Computed values

[r²SCAN-D4/SMD//B3LYP-D4 with 12 explicit outer waters] equilibrium in water between reactants [SiO(OH)3]⁻ + C4H6O6 and products [Si(C4H4O6)(OH)3]⁻ + H2O, ligand, in any protonation state: L-tartrate (remark: not checked against measurements, and ωB97M-V/SMD's mean absolute error on binding constants is 1.8 log units): log10(Keq) at T = 25 °C = 3.1
[ωB97M-V/C-PCM//B3LYP-D4 with no outer waters] the aqueous equilibrium [SiO2(OH)2]²⁻ + C3H4O4 ⇌ [Si(C3H2O4)(OH)4]²⁻, ligand, in any protonation state: malonate (remark: not checked against measurements, and ωB97M-V/SMD's mean absolute error on binding constants is 8.1 log units): log10(Keq) at T = 25 °C = 26.8
[PBE0-D3(BJ)/SMD//B3LYP-D4 with no outer waters] aqueous ligand substitution [TaO(OH)3(H2O)2] + C2H4O2 → [Ta(C2H3O2)(OH)4(H2O)] + H2O, ligand, in any protonation state: acetate (remark: not checked against measurements, and ωB97M-V/SMD's mean absolute error on binding constants is 8.1 log units): log10(Keq) at T = 25 °C = 5.1
[PBE0-D3(BJ)/SMD//B3LYP-D4 with 12 explicit outer waters] aqueous complexation equilibrium SbCl2(OH)2⁻ + H⁺ + Cl⁻ = SbCl3(OH)⁻ + H2O (remark: not checked against measurements, and ωB97M-V/SMD's mean absolute error on binding constants is 1.8 log units): log10(Keq) at T = 25 °C = 1.6
[ωB97M-V/SMD//B3LYP-D4 with 12 explicit outer waters plus a DLPNO-CCSD(T) correction found without them] aqueous equilibrium [AsO2(OH)2]⁻ + H3PO4 ⇌ [As(HPO4)(OH)4]⁻, ligand, in any protonation state: phosphate (remark: not checked against measurements, and ωB97M-V/SMD's mean absolute error on binding constants is 1.8 log units): log10(Keq) at T = 25 °C = -8.4
[DLPNO-CCSD(T)/CBS//B3LYP-D4 plus ωB97M-V/SMD solvation with no outer waters] aqueous ligand substitution [Zr(OH)4(H2O)2] + HF → [ZrF(OH)3(H2O)2] + H2O (remark: not checked against measurements, and ωB97M-V/SMD's mean absolute error on binding constants is 8.1 log units): log10(Keq) at T = 25 °C = 11.4
[DLPNO-CCSD(T)/CBS//B3LYP-D4 plus ωB97M-V/SMD solvation with no outer waters] aqueous equilibrium [MoO3(OH)]⁻ + C4H6O6 ⇌ [MoO2(C4H4O6)(OH)(H2O)]⁻, ligand, in any protonation state: L-tartrate (remark: not checked against measurements, and ωB97M-V/SMD's mean absolute error on binding constants is 8.1 log units): log10(Keq) at T = 25 °C = 2.7
[ωB97M-V/SMD//B3LYP-D4 with no outer waters] the aqueous equilibrium [NbO(OH)4(H2O)]⁻ + C6H8O7 ⇌ [Nb(C6H5O7)(OH)3]⁻ + 3 H2O, ligand, in any protonation state: citrate (remark: not checked against measurements, and ωB97M-V/SMD's mean absolute error on binding constants is 8.1 log units): log10(Keq) at T = 25 °C = 16.7, standard reaction free energy ΔG° at 25 °C = -95.5 kJ mol⁻¹
[r²SCAN-D4/SMD//B3LYP-D4 with no outer waters] [WO4]²⁻(aq) + C4H6O6(aq) ⇌ [WO2(C4H3O6)(OH)(H2O)]²⁻(aq), ligand, in any protonation state: L-tartrate (remark: not checked against measurements, and ωB97M-V/SMD's mean absolute error on binding constants is 8.1 log units): log10(Keq) at T = 25 °C = 14.4
[ωB97M-V/SMD//B3LYP-D4 with no outer waters] aqueous ligand substitution [Hf(OH)4(H2O)2] + C2H5NO2 → [Hf(C2H4NO2)(OH)3(H2O)2] + H2O, ligand, in any protonation state: acetohydroxamate (remark: not checked against measurements, and ωB97M-V/SMD's mean absolute error on binding constants is 8.1 log units): log10(Keq) at T = 25 °C = 6.1, standard reaction free energy ΔG° at 25 °C = -35.0 kJ mol⁻¹
[DLPNO-CCSD(T)/CBS//B3LYP-D4 plus ωB97M-V/SMD solvation with no outer waters] aqueous ligand substitution [Ge(HO2)(OH)3(H2O)] + H2O2 → [Ge(HO2)2(OH)2(H2O)] + H2O, ligand, in any protonation state: peroxide (remark: not checked against measurements, and ωB97M-V/SMD's mean absolute error on binding constants is 8.1 log units): log10(Keq) at T = 25 °C = -3.5
[PBE0-D3(BJ)/SMD//B3LYP-D4 with no outer waters] the aqueous equilibrium [TiO(OH)4]²⁻ + C2H4O2 ⇌ [TiO(C2H3O2)(OH)3(H2O)]²⁻, ligand, in any protonation state: acetate (remark: not checked against measurements, and ωB97M-V/SMD's mean absolute error on binding constants is 8.1 log units): log10(Keq) at T = 25 °C = 5.1